First-principles data

Task: estimate the r²SCAN result for MoNiPt₂ (Pmmm).
Answer: calculated fundamental gap including spin–orbit effects 0.00 eV